Simulation summary

[MACE-MPA-0 (machine-learned potential)] NaAlS2 [C2/c], on the lattice of InAlS2 (remark: without LO-TO splitting): highest Γ-point phonon frequency = 466 cm^-1
[SevenNet-0 (machine-learned potential)] Ir₂ZnGe (iridium zinc germanide) [P4/mmm] (remark: without LO-TO splitting): highest Γ-point phonon frequency = 210 cm^-1
[DFT (LDA)] In₂PAs [P2₁/m] (remark: without LO-TO splitting): highest Γ-point phonon frequency = 365 cm^-1
[PET-OMat-S (machine-learned potential)] Lu-Zr-In compound LuZr₃In₂ [P-3m1] (remark: without LO-TO splitting): highest Γ-point phonon frequency = 180 cm^-1
[rVV10] HfZrPtS₆ (hafnium zirconium platinum sulfide) [P3m1] (remark: without LO-TO splitting): highest Γ-point phonon frequency = 335 cm^-1
[DFT (r2SCAN)] Ta-Cu-Al compound TaCuAl [Imma] (remark: without LO-TO splitting): highest Γ-point phonon frequency = 517 cm^-1
[DFT (r2SCAN)] GaAl₂P₃ (gallium aluminum phosphide) [Imm2], pressurized to 4 GPa (remark: without LO-TO splitting): highest Γ-point phonon frequency = 473 cm^-1
[PET-OMAD-S (machine-learned potential)] Al₃AsSb₂ [P-4m2] (remark: without LO-TO splitting): highest Γ-point phonon frequency = 345 cm^-1
[PET-MAD-S 1.6 (machine-learned potential)] Cd₂Ge₂AsP₃ [C2] (remark: without LO-TO splitting): highest Γ-point phonon frequency = 365 cm^-1
[DFT (r2SCAN)] cooperite (PtS), pressurized to 3 GPa (remark: without LO-TO splitting): highest Γ-point phonon frequency = 485 cm^-1
[DFT (r2SCAN)] Ag₂ZnSiS₄ [Pmn2₁], under biaxial strain of -1% in the (001) plane (remark: without LO-TO splitting): highest Γ-point phonon frequency = 532 cm^-1
[DFT (PBEsol)] BaSrZnTeO₆ [Cm] (remark: without LO-TO splitting): highest Γ-point phonon frequency = 692 cm^-1
[PET-MAD-S 1.6 (machine-learned potential)] Cs₂RbAsF₆ [Fm-3m] (remark: without LO-TO splitting): highest Γ-point phonon frequency = 459 cm^-1
[rigid-ion Morse (force field)] Li₂SrTiO₄ (lithium strontium titanium oxide) [I-42m] (remark: without LO-TO splitting): highest Γ-point phonon frequency = 732 cm^-1
[PET-OMAD-S (machine-learned potential)] NaAlSe2S [Cm] (remark: without LO-TO splitting): highest Γ-point phonon frequency = 432 cm^-1
[PET-OMat-S+D3(BJ) (machine-learned potential)] ClF [P2₁/c], pressurized to 6 GPa (remark: without LO-TO splitting): highest Γ-point phonon frequency = 645 cm^-1